DFT results

[r2SCAN+rVV10] trivalent silicon defect (neighbors: 2 Ge + 1 Si) near the interface of Si-lattice-matched strained Si0.75Ge0.25(001) with a HfO2-on-SiO2 dielectric, 0.6 Å into the Si0.75Ge0.25 from interface 4, the lower (001) face of Si0.75Ge0.25 against SiO2, total charge 0, reaction: Si• + H2 → Si-H + H (remark: one path at one site in one model; an end point may not be fully relaxed; the same calculation in HSE06 missed its lab check): E(separated products) − E(separated reactants) = 1.29 eV
[r2SCAN+rVV10] Si dangling bond back-bonded to three Si atoms near the interface of a Si(001)/SiO2/HfO2 stack, 0.6 Å into the Si from interface 4, the lower (001) face of Si against SiO2, total charge 0, reaction: Si• + H2 → Si-H + H (remark: one path at one site in one model; an end point may not be fully relaxed; the same calculation in HSE06 missed its lab check): E(separated products) − E(separated reactants) = 1.31 eV
[LC-ωPBE] an As dangling bond (backed by two Ga and one In) near the interface of Al2O3 on In0.5Ga0.5As(110), 1.0 Å into the In0.5Ga0.5As from interface 1, the upper (110) face of In0.5Ga0.5As against Al2O3, total charge 0, reaction: As• + HCl → As-Cl + H (remark: one path at one site in one model; may include a change elsewhere in the stack; not checked against measurements): E(separated products) − E(separated reactants) = 1.65 eV
[r2SCAN+rVV10] a Si dangling bond (backed by three O) near the interface of SiO2 on Si0.75Ge0.25(001) strained to Si, 3.6 Å into the amorphous SiO2 from interface 2, total charge 0, reaction: Si• + HF → Si-F + H (remark: one path at one site in one model; not checked against measurements): E(separated products) − E(separated reactants) = -1.10 eV
[DFT (r2SCAN)] a Si dangling bond (backed by two O and one Si) near the interface of SiO2 on Si(110), 1.4 Å into the amorphous SiO2 from interface 1, total charge 0, reaction: Si• + HF → Si-F + H (remark: one path at one site in one model; not checked against measurements): E(separated products) − E(separated reactants) = -0.69 eV